Calculated properties

LAK on r2SCAN geometries predicts that an In atom (neighbours O at 2.10, 2.19, 2.21 and 2.28 Å; H at 1.81 Å; nearest metal In at 3.02 Å; 1.81 Å from the defect) at an O vacancy holding two H (charge 0; as two H on metals; the missing O was bonded to 4 In; nearest metals In at 2.1 Å, In at 2.3 Å, In at 2.4 Å, In at 2.8 Å and Zn at 3.7 Å) in amorphous In-Zn oxide (In:Zn = 2:1) (remark: such values missed their lab check, which had only other elements; a learned potential made the glass) has a ¹¹⁵In NMR quadrupolar coupling parameter C_Q of -258 MHz and an asymmetry η_Q of the quadrupole coupling tensor of 0.64.